Calculated properties

PBEsol ΔSCF on r²SCAN+rVV10 geometries predicts that a C atom (bonded to 3 H and C) of intact adsorbed EtCOOH on bare monoclinic HfO2(-111) (coverage 0.76 per nm²) (remark: its lab check passed, but had no case like this; at best metastable, as a reacted form is lower; a bond of the surface opens) has a BE(C 1s) relative to E_vac of the surface prior to adsorption (single-line experimental calibration) of 289.84 eV.
HSE06 ΔSCF on r²SCAN+rVV10 geometries predicts that a C atom (bonded to 3 H and N; one of 6 alike) of intact adsorbed Al(NMe2)3 on bare (0001) surface of α-Al2O3 (coverage 0.73 per nm²) (remark: its lab check passed, but had no case like this; partly dissociated, with a bond stretched by over 18%) has a BE(C 1s) relative to E_vac of the surface prior to adsorption (single-line experimental calibration) of 290.62 eV.
HSE06 ΔSCF on r²SCAN+rVV10 geometries predicts that a C atom (in C2H6N; bonded to 3 H and N; one of 2 alike) of reacted Ti(NMe2)4 (split into C6H18FN3Ti (with F from the slab, with no bond to the surface) and C2H6N (on Si)) on dimerized Si(100) (2×1) with a monolayer of F, one on each dimer atom (coverage 0.85 per nm²) (remark: its lab check passed, but had no case like this; other products may be lower) has a BE(C 1s) relative to E_vac of the surface prior to adsorption (single-line experimental calibration) of 291.22 eV.
r²SCAN ΔSCF on r²SCAN+rVV10 geometries gives a C atom (bonded to 3 F, and to Ru of the surface) of intact adsorbed CF3 on Ru(0001)-(1×1)-H with H in all fcc hollows (coverage 0.99 per nm²) (remark: its lab check passed, but had no case like this; at best metastable, as a reacted form is lower) a C 1s BE (vs. E_F, one-point calibration to experiment) of 289.31 eV.
HSE06 ΔSCF on r²SCAN+rVV10 geometries predicts that a C atom (in C6H16N2Ti; bonded to 3 H and C; one of 2 alike) of the adsorbed product of the step O-H* + O-Ti(NEtMe)3* → (O)2Ti(NEtMe)2* + HNEtMe (earlier: Ti(NEtMe)4 binds at O-H and loses NEtMe as HNEtMe) on surface-hydroxylated anatase TiO2(001) (4.7 OH_t/nm²) (coverage 0.78 per nm²) (remark: its lab check passed, but had no case like this; the real surface's full reconstruction is left out; the product may have lower forms) has a BE(C 1s) relative to E_vac of the surface prior to adsorption (single-line experimental calibration) of 290.30 eV.
HSE06 ΔSCF on r²SCAN+rVV10 geometries predicts that a C atom (in C5H7O2; bonded to H and 2 C) of reacted acetylacetone (enol) (split into C5H7O2 (on Zn) and H (on O)) on fluorinated wurtzite ZnO(10-10) with 11.9 F per nm² (coverage 0.75 per nm²) (remark: its lab check passed, but had no case like this; the surface is metastable, as it has a lower form; other products may be lower) has a BE(C 1s) relative to E_vac of the surface prior to adsorption (single-line experimental calibration) of 290.57 eV.
r²SCAN ΔSCF on r²SCAN+rVV10 geometries gives a C atom (bonded to H, 2 C and Co; C-C 1.40 to 1.44 Å, C-Co 2.15 Å; one of 4 alike) of intact adsorbed CoCp2 on bare (111)-oriented iridium surface (coverage 0.98 per nm²) (remark: its lab check passed, but had no case like this; partly dissociated, with a bond stretched by over 18%; may be in another magnetic state) a C 1s BE (vs. E_F, one-point calibration to experiment) of 284.16 eV.
HSE06 ΔSCF on r²SCAN+rVV10 geometries gives a C atom (in C5CrO5; bonded to O and Cr; one of 5 alike) of the adsorbed product of the step Cr(CO)6 → Cr(CO)5* + CO on (0001)-oriented β-Si3N4 with surface concentrations of 6.0 × 10¹⁴ NH2/cm² and 6.0 × 10¹⁴ NH/cm² (coverage 0.67 per nm²) (remark: its lab check passed, but had no case like this; the product may have lower forms; less sure, as electrons probably drifted into a level that the hole pulls down) a BE(C 1s) relative to E_vac of the surface prior to adsorption (single-line experimental calibration) of 291.25 eV.